Task: estimate the DFT-r2SCAN result for orthorhombic SnLi$_{2}$SeS$_{2}$ (Cmc2$_{1}$, No. 36).
Answer: volume per atom 23.4 Å3/atom

Q: What does r2SCAN+D4 give for trigonal CuLiGe$_{3}$Te$_{4}$ (P3m1, No. 156)?
A: The mass density is 5.36 g/cc.

Task: estimate the r2SCAN+U result for rhombohedral TiMn$_{3}$O$_{6}$ (R3, No. 146).
Answer: mass density 5.00 g/cc and energy relative to competing phases 88 meV per atom

Q: What does DFT-r2SCAN give for GaTi$_{2}$C MAX phase (P6$_{3}$/mmc, No. 194)?
A: The mass density is 5.41 g/cc, the energy relative to competing phases is -18 meV per atom, the cohesive energy per atom is 5.81 eV/atom and the total DOS at the Fermi energy is 0.31 per eV per atom.